First-principles data

| compound | symmetry | system | functional | result |
|---|---|---|---|---|
| NiIn6 | P4/mmm | - | HSE06 | DOS near EF (about ±0.2 eV) 0.379 states/eV per atom |
| CdPb2SnTe4 | R-3m | - | LDA | enthalpy of formation -0.31 eV/atom |
| Cu4KP3 | R-3m | - | r²SCAN | enthalpy of formation -0.17 eV/atom |
| Ni3Sb | P6_3/mmc | - | r²SCAN+SOC | computed bandgap 0.00 eV |
| RuTi2Zn | P4/mmm | - | rev-vdW-DF2 | DOS near EF (about ±0.2 eV) 0.459 states/eV per atom; average vF 3.210 10⁵ m/s; GH 75.95 GPa; Hill Young's modulus EH 196.9 GPa; c11 288.7 GPa; c12 104.7 GPa |
| SiGe4C | P3m1 | +1.5% uniaxial strain along [1-100] | LDA | DOS near EF (about ±0.2 eV) 0.072 states/eV per atom; strain energy Es 1.755 meV per atom; uniaxial stress (+ tensile, − compressive) 2.120 GPa |
| As2CaMgRb2 | P-4m2 | - | PBEsol | average electron effective mass 0.15 m_e |
| HfS4Te | C2/m | - | rVV10 | bulk modulus B 36 GPa |